Within ωB97X-D3(BJ), gaseous Ru(NH2)(hfac)(CO)2⁺ (doublet, cation of: amidodicarbonyl(hexafluoroacetylacetonato)ruthenium) is found to have a Hirshfeld spin population on the amido ligand of 0.64, a Hirshfeld spin population on the hexafluoroacetylacetonato ligand of 0.06, a lowest Hirshfeld spin population on one carbonyl ligand of -0.01 and a highest Hirshfeld spin population on one carbonyl ligand of 0.01.